Q: What does rev-vdW-DF2 give for dissociation of adsorbed CH3CCH into CH3CC* and H* on Al-terminated Al3Ta(110) (remark: not checked against measurements)?
A: The reaction energy (each species adsorbed separately) is 0.62 eV.

Task: estimate the RPBE//rev-vdW-DF2 result for BH3(ads) → BH2(ads) + H(ads) on Mo(110) at an O precoverage of 10.7 nm⁻² (surface cell area 1.12 nm²) (remark: not checked against measurements; the layer rearranges into a higher form than its reference, and a lower one may exist; the layer rearranges into a lower form than its reference; the layer has a lower arrangement that the search missed).
Answer: reaction energy (each species adsorbed separately) -0.28 eV

Q: What does r2SCAN+rVV10 give for the etch step *NbOF2 + *F → NbOF3(g) (the Nb is an adatom, and takes F from the terrace) on Nb(110) with 0.8 F/nm² on the terrace (1.23 nm² surface cell) (remark: not checked against measurements; its electronic state is in doubt)?
A: The reaction energy (to the separated products) is 3.88 eV, the reaction energy (to the adsorbed products, before desorption) is 0.43 eV and the reaction energy (to the adsorbed product in its lowest form found) is 0.23 eV.

Task: estimate the RPBE//rev-vdW-DF2 result for the loss of one I atom from adsorbed AlI3 to the Cu(111) surface, leaving AlI2* and I* (remark: this method puts whole depositions too far uphill).
Answer: reaction energy (each species adsorbed separately) -0.04 eV

Q: What does RPBE//rev-vdW-DF2 give for CH2CO* dissociation into CH2* and CO* on Ru(10-15) (remark: not checked against measurements)?
A: The reaction energy (each species adsorbed separately) is -0.53 eV.

Q: What does HSE06-D3(BJ)//r2SCAN+rVV10 give for the reaction N-H* + HfCp(OMe)3 → N-Hf(C5H5)(OMe)2* + MeOH (HfCp(OMe)3 = (cyclopentadienyl)trimethoxohafnium) on amorphous Si3N4 film surface with NH2 and NH site densities of 4.3 and 4.3 nm⁻², respectively (1.16 nm² supercell) (remark: not checked against measurements; its edge-sharing tetrahedra may be unusually reactive; one patch of a glass that a learned potential made; the slab has a lower form)?
A: The reaction energy (from the separated reactants to the adsorbed products) is -0.66 eV, the reaction energy (from the separated reactants to the separated products) is -0.31 eV and the desorption energy of the gaseous product is 0.35 eV.

Task: estimate the rev-vdW-DF2//r2SCAN+rVV10 result for the etch step (*Si)GeH3 + *Si-H → *Si + *Si + GeH4(g) (GeH4 leaving, with a neighbour's H; once the site has reacted with 2 H2) on H-covered Si0.5Ge0.5(100) surface (2×1, 1 H on each dimer atom) (Ge site with initial Ge-H bond lengths of 1.53, 1.53 and 1.54 Å and Ge-Si of 2.39 Å, cleavage of the 2.39 Å bond, 1.22 nm² surface cell) (remark: r2SCAN+rVV10 missed its lab check on desorption; may include the relief of strain in an etched pit; one random arrangement of the alloy).
Answer: reaction energy (to the separated products) 1.63 eV and desorption energy of the gaseous product 0.28 eV

Task: estimate the RPBE//r2SCAN+rVV10 result for the etch step *WBr3 + *Br → WBr4(g) (the W is an adatom, and takes Br from the terrace) on W(110) with 3.5 Br/nm² on the terrace (1.13 nm² surface cell) (remark: not checked against measurements; the initial surface has a lower form; the open-shell product is less sure).
Answer: reaction energy (to the separated products) 3.96 eV

Task: estimate the HSE06-D3(BJ)//r2SCAN+rVV10 result for the reaction [C5H9O2]* + Hf(NMe2)4 → NMe2* + [C5H9O2]Hf(NMe2)3* (Hf(NMe2)4 = tetrakis(dimethylamido)hafnium) at a full inhibitor layer of pivalic acid (bound by tBuCOOH + OH* → C5H9O2* + H2O; 3.3 per nm²) on amorphous HfO2 with 6.7 OH/nm² (1.19 nm² supercell) (remark: not checked against measurements; a chelated product may be lower; a product has no bond to the surface, and might desorb; one patch of a glass that a learned potential made).
Answer: reaction energy (from the separated reactants to the adsorbed products) 0.19 eV

Q: What does RPBE//rev-vdW-DF2 give for the reaction SiCl2N(CH3)2* → SiClN(CH3)2* + Cl* on Si-terminated C54-TiSi2(111) (remark: not checked against measurements)?
A: The reaction energy (each species adsorbed separately) is 0.33 eV.

Task: estimate the r2SCAN+rVV10//rev-vdW-DF2 result for the reaction SiH4* → SiH3* + H* on Rh(111) precovered with 9.9 Si per nm² (1.01 nm² cell) (remark: not checked against measurements; the slab's lower magnetic state isn't used).
Answer: reaction energy (each species adsorbed separately) -1.36 eV

Task: estimate the rev-vdW-DF2 result for the reaction cod* → cyclo[CCH2CH2CHCHCH2CH2CH]* + H* on Ir(111) (cod: 1,5-cyclooctadiene) (remark: not checked against measurements).
Answer: reaction energy (each species adsorbed separately) -0.43 eV

Task: estimate the ωB97M-V//r2SCAN+rVV10 with a CCSD(T) cluster correction result for the reaction O-H* + O-GaEt2* → (O)2GaEt* + C2H6 (later ligand exchange; following O-H* + GaEt3 → O-GaEt2* + C2H6; the grafted Ga is bonded to one O and one OH of the surface) on amorphous SiO2 with 4.1 OH/nm² (1.45 nm² surface cell) (remark: not checked against measurements; one patch of a glass that a learned potential made).
Answer: reaction energy (to the separated products) -0.30 eV, reaction energy (to the adsorbed products, before desorption) -0.55 eV and desorption energy of the gaseous product 0.25 eV

Task: estimate the r2SCAN+rVV10//rev-vdW-DF2 result for the reaction Rh(C2H4)(Cp)* → Rh(Cp)* + C2H4* on Al/Rh-terminated RhAl(110) (remark: this method puts whole depositions too far uphill).
Answer: reaction energy (each species adsorbed separately) -0.49 eV

Task: estimate the RPBE//rev-vdW-DF2 result for CH2CC* dissociation to CHCC* + H* on the Al3Sc(111) surface exposing both Al and Sc (remark: not checked against measurements).
Answer: reaction energy (each species adsorbed separately) -0.22 eV

Q: What does RPBE//rev-vdW-DF2 give for the reaction NH3* + Cl* → NH2* + HCl* on Si-terminated hexagonal MoSi2(10-11) (remark: not checked against measurements)?
A: The reaction energy (each species adsorbed separately) is 0.63 eV.

Q: What does optB88-vdW//rev-vdW-DF2 give for the elementary step Al(N(CH3)2)F* → N(CH3)2* + AlF* on Al3Ti(110) (Al termination) (remark: this method puts whole depositions too far uphill)?
A: The reaction energy (each species adsorbed separately) is 0.44 eV.

Q: What does rev-vdW-DF2 give for the reaction Ta(NH)F3* → Ta(NH)F2* + F* on N-terminated ε-TaN(10-11) (remark: this method puts whole depositions too far uphill)?
A: The reaction energy (each species adsorbed separately) is -0.49 eV.

Task: estimate the rev-vdW-DF2 result for Al(CH2CHCH2)(CH3)(a) → Al(CH2CHCH2)(a) + CH3(a), IrAl(110), Al/Ir termination (remark: this method puts whole depositions too far uphill).
Answer: reaction energy (each species adsorbed separately) 0.45 eV

Task: estimate the optB88-vdW//rev-vdW-DF2 result for the splitting of adsorbed SiI3N(C(CH3)(NCH3))(CH3) into surface-bound SiI3 and N,N'-dimethylacetamidinate fragments on the NiSi2(111) face terminated by silicon (Me-amd: N,N'-dimethylacetamidinate) (remark: not checked against measurements; a lower, chelated state may have been missed).
Answer: reaction energy (each species adsorbed separately) -1.51 eV

Task: estimate the rev-vdW-DF2//r2SCAN+rVV10 result for the etch step (*Si)3SiBr + HF(g) → (*Si)2SiBrF + *SiH (HF breaking the Si-Si back bond) on (111) surface of silicon with every outermost atom terminated by a single hydrogen atom (1.15 nm² surface cell) (remark: not checked against measurements; other bonds change too).
Answer: reaction energy (from the separated reactants to the product) -0.08 eV

Task: estimate the RPBE//rev-vdW-DF2 result for dissociation of adsorbed CH2NH into CHNH* and H* on Al-terminated RuAl(100) (remark: not checked against measurements).
Answer: reaction energy (each species adsorbed separately) 0.18 eV

Q: What does r2SCAN+rVV10//rev-vdW-DF2 give for Al–ligand bond cleavage on Al-terminated γ-TiAl(110) (Al(CH3CH(CH2)CH3)2Br* → Al(CH3CH(CH2)CH3)Br* + CH3CH(CH2)CH3*) (remark: this method puts whole depositions too far uphill; the slab's lower magnetic state isn't used)?
A: The reaction energy (each species adsorbed separately) is -0.04 eV.

Q: What does RPBE//r2SCAN+rVV10 give for the etch step *NiF + *F → NiF2(g) (the Ni is an adatom, and takes F from the terrace) on NiAl(110) with 4.3 F per square nanometre adsorbed on its terrace (0.92 nm² surface cell) (remark: not checked against measurements)?
A: The reaction energy (to the adsorbed products, before desorption) is -0.12 eV and the reaction energy (to the adsorbed product in its lowest form found) is 0.01 eV.

Q: What does r2SCAN+rVV10//rev-vdW-DF2 give for Al(CH3)2ClI(a) → Al(CH3)2I(a) + Cl(a) on the Al-terminated (001) face of θ-CuAl2 (remark: this method puts whole depositions too far uphill)?
A: The reaction energy (each species adsorbed separately) is -0.01 eV.

Q: What does ωB97M-V//r2SCAN+rVV10 give for the reaction OH* + BuPO3H2 → O2P(OH)Bu* + H2O (BuPO3H2 = butylphosphonic acid) on amorphous TiO2 with 4.1 OH/nm² (1.46 nm² supercell) (remark: not checked against measurements; one patch of a glass that a learned potential made; other bonds change too; the path is probably at a poor site)?
A: The reaction energy (from the separated reactants to the adsorbed products) is -1.69 eV, the reaction energy (from the separated reactants to the separated products) is -1.49 eV and the desorption energy of the gaseous product is 0.21 eV.

Q: What does optB88-vdW//rev-vdW-DF2 give for the reaction TiI2* → TiI* + I* on N/Ti-terminated TiN(100) (remark: this method puts whole depositions too far uphill)?
A: The reaction energy (each species adsorbed separately) is 1.13 eV.

Task: estimate the RPBE//rev-vdW-DF2 result for the surface reaction Mo(NH2)Cl4(ads) → Mo(NH)Cl4(ads) + H(ads) on the Mo/N-terminated (001) plane of β-Mo2N (remark: this method puts whole depositions too far uphill).
Answer: reaction energy (each species adsorbed separately) 0.13 eV

Task: estimate the optB88-vdW//r2SCAN+rVV10 result for the reaction [C6H5O]* + MoCl5 → Cl* + [C6H5O]MoCl4 at a full inhibitor layer of phenol (bound by phenol + OH* → C6H5O* + H2O; 3.6 per nm²), less one molecule per cell, on amorphous Al2O3 with 7.2 OH/nm² (1.11 nm² supercell) (remark: not checked against measurements; one patch of a glass that a learned potential made; the separated products may be too high; the slab has a lower form).
Answer: reaction energy (from the separated reactants to the separated products) 0.26 eV

Task: estimate the rev-vdW-DF2//r2SCAN+rVV10 result for the reaction Ru(tmm)(CO)3 → Ru(tmm)(CO)2* + CO (Ru(tmm)(CO)3 = tricarbonyl(trimethylenemethane)ruthenium) at a full inhibitor layer of (dimethylamino)trimethylsilane (bound by SiMe3(NMe2) + H* → SiC3H9* + C2H7N; 3.4 per nm²), less one molecule per cell, on amorphous InGaZnO4 with 6.9 OH per nm² (1.16 nm² cell) (remark: not checked against measurements; one patch of a glass that a learned potential made; the slab has a lower form).
Answer: reaction energy (from the separated reactants to the adsorbed products) 1.86 eV and reaction energy (from the separated reactants to the separated products) 1.71 eV

Q: What does optB88-vdW//rev-vdW-DF2 give for SiHCl2* dissociation to SiHCl* + Cl* on the NiSi(111) surface exposing both Ni and Si (remark: not checked against measurements)?
A: The reaction energy (each species adsorbed separately) is -0.51 eV.

Task: estimate the rev-vdW-DF2 result for the reaction CH2CHCHNC* → CH2CHCH* + CN* on Ni-terminated δ-Ni2Si(100) (axes b < a < c) (remark: not checked against measurements).
Answer: reaction energy (each species adsorbed separately) -0.03 eV